DFT (r2SCAN) run on Fe5Al3B2 [P4/mbm, tetragonal] finished: DOS within ~0.4 eV of E_F = 0.616 states/eV per atom, spin polarisation near the Fermi level = -24.63 %, largest local magnetic moment (spin contribution) = 1.761 μ_B
MS1 run on monoclinic Sr2ScSbO6 finished: theoretical band-gap energy = 4.50 eV
DFT (PBEsol) run on MgFe3O4 [Pm-3m] finished: magnetic moment = 1.50 μB per atom
r2SCAN+rVV10 run on Sc3GeTe2 [C2/c, monoclinic] finished: DOS within ~0.4 eV of E_F = 0.383 states/eV per atom